formula & system & method & shortest Ru(adsorbate)–Ru(surface) bond length [Å] & minimum adsorbate–surface Ru–Zn distance [Å] & minimum adsorbate–surface F–Zn distance [Å] & minimum adsorbate–surface O–Zn distance [Å] & Ru–F bond length in the adsorbate [Å] & Ru–O bond length in the adsorbate [Å] \\
\hline
RuOF adsorbed on Ru(0001) precovered with 13.8 Zn per nm² & 1.02 nm² cell & rev-vdW-DF2 & 2.59 & 2.59 & 1.97 & 1.97 & 2.16 & 1.95 \\